First-principles data

wurtzite GaN (No. 186), manganese–beryllium defect pair (Mn<sub>Ga</sub>–Be<sub>Ga</sub>), charge -1, spin 2, about Cs symmetry, nucleus: Ga with 4 N at 1.93 to 1.97 Å, 3.13 Å from the atom with the most spin, mean of 2 alike by DD-PBE0 on HSE06 geometries → ⁶⁹Ga nuclear quadrupole coupling eQV_zz/h -9.70 MHz, net spin within the atom's Voronoi cell 0.013 electrons
β-Ga2O3 (C2/m), C on O's site next to interstitial Li, charge 0, spin 1/2, on the O site with 4 Ga at a mean 2.01 Å, about C1 symmetry, nucleus: Ga with 5 O at 1.89 to 2.14 Å, 1 C at 2.00 Å and 1 Li at 2.27 Å, 2.0 Å from the atom with the most spin by r2SCAN on HSE06 geometries (remark: this charge is never the stable one) → ⁶⁹Ga nuclear quadrupole coupling eQV_zz/h -50.7 MHz, net spin within the atom's Voronoi cell -0.004 electrons